NaLi5B2N4 (space group Cmmm)
functional: derived from the RPA on formation and cohesion (on PBEsol's orbitals)
formation energy per nitrogen atom in the random phase approximation: -2.51 eV

La3Nb2N6 (space group I4/mmm)
functional: derived from the RPA on formation and cohesion (on PBEsol's orbitals)
formation energy per nitrogen atom in the random phase approximation: -2.43 eV

SrGeN2 (space group I-42d)
functional: derived from the RPA on formation and cohesion (on PBEsol's orbitals)
formation energy per nitrogen atom in the random phase approximation: -1.28 eV

Ca3Al2N4 (space group C2/c)
functional: derived from the RPA on formation and cohesion (on PBEsol's orbitals)
formation energy per nitrogen atom in the random phase approximation: -2.76 eV